DFT results

pseudomorphic Al0.25Ga0.75As/GaAs(001), Ga on As's site (charge -1; spin moment 1 μB; 4.9 Å into the Al0.25Ga0.75As from the interface; nearest its centre are Ga at 0.0 Å, Ga at 2.4 Å and Al at 2.4 Å) in a stack by PBEsol on HSE06 geometries (remark: atoms' shifts narrowly missed their lab check; one small model of the interface; the alloy is an ordered stand-in; not converged with the cell's size) → defect-induced ΔE_B(As 3d) (initial state, one atom 4.1 Å from the defect center, lower of 2 distinct values there) -0.30 eV, mean initial-state As 3d core-electron binding energy shift (ΔCEBE) induced by the defect on 4 atoms lying 4.1 Å from its centre, the higher in value of 2 classes at that radius -0.23 eV